Cu(acac)2 adsorbed on the Cu(111) surface, acac: acetylacetonate | rev-vdW-DF2 | shortest Cu(adsorbate)–Cu(surface) bond length: 2.41 Å | shortest adsorbate-to-substrate O–Cu bond distance: 2.05 Å | shortest adsorbate-to-substrate C–Cu bond distance: 2.33 Å | longest intra-adsorbate C-C bond length: 1.51 Å | longest Cu-O bond length in the adsorbate: 2.11 Å | longest C-O bond length in the adsorbate: 1.30 Å